Calculated properties

With r2SCAN+U, we obtain for Am2TiO4 (space group I4/mmm) a CIE L* of 41, an a* coordinate in CIELAB color space of 11, a b* value of -11 and a C* of 16.

With r²SCAN, we obtain for TaFeNiPt (space group Pmmm) a CIE L* of 80, an a* coordinate in CIELAB color space of 2, a b* value of 0.00 and a C* of 2.